Crystal, Space group, Method, Result
AcIF2, R-3m, DFT (PBEsol), density 6.82 g/cm³
LiBaZn3As3, R3m, r²SCAN+rVV10, density 5.52 g/cm³; energy above competing phases 45 meV/atom; cohesive energy 2.97 eV/atom